DFT results

PET-OMAD-S (machine-learned potential) predicts that an AlBP2(11-20) slab (No. 156) (3.5-Å-thick slab) has a surface energy of 0.67 J/m2. DFT (PBEsol) gives TiNb (I41/amd) a volume of 16.9 Å³/atom. SevenNet-0 (machine-learned potential) gives Ti3Co4Al5 (Pm) a shear modulus (Hill average) of 39.91 GPa and a Young's modulus (Hill average) of 109.2 GPa. DFT-LDA gives In substituting for Hg in CdHgTe2 (P3m1) (1 in 9) a theoretical gap between filled and empty levels of 0.000 eV. PET-MAD-S 1.6 (machine-learned potential) gives KSbSe2 (No. 13) a bulk modulus of 16 GPa. r2SCAN meta-GGA predicts that BaSr2Ca15 (No. 12) has a density of states within about 0.4 eV of the Fermi level of 1.113 states/eV per atom and an energy of mixing from SrCa5 and BaCa5 in the C2/m structure of 0.204 meV/atom. GW (G0W0@PBE) gives Ga2AlInO6 (No. 146) a theoretical band gap of 4.43 eV. DFT-LDA gives an ordered Ga0.5Al0.5N(11-20) slab (No. 156) (9.4-Å-thick slab) (remark: doubtful: it includes the strain energy of another functional's geometry) a surface energy of 2.26 J/m2.